Compound	Symmetry	Case	Functional	Remark	Vertical optical transition energy for electron ionization at q = -2 [eV]
HZO	Pc, #7	oxygen divacancy (V_{O}–V_{O}), O site with Hf×2, Zr×2 at ⟨d⟩ = 2.19 Å plus O site with Hf×2, Zr×2 at ⟨d⟩ = 2.19 Å, spin moment 1 μB at q = -1, 0 μB at q = -2, metastable configuration for q = -2	HISS	one charge is never the lowest (negative U); such values missed their lab check	1.29